Formula; Symmetry; Functional; me* in the ab plane [m₀]
CaMg6NiO8; P4/mmm; r2SCAN+U; 2.1